compound & symmetry & functional & hole effective mass (harmonic mean over directions) [m0] \\
\hline
Mg2HgZn3S6 & P3m1 & r2SCAN & 0.589 \\